First-principles data

Compound	Symmetry	System	Functional	Result
Al1 P3 Sb2	I-4m2, tetragonal	-	PET-OMAD-S (machine-learned potential)	lowest optical phonon frequency at Γ (imaginary shown as negative) -36.86 cm-1
CsAu (cesium auride)	Pm-3m, cubic	ε_[001] = -3.6%, uniaxial	PBEsol+D3	directionally averaged hole effective mass (harmonic mean) 0.108 m_e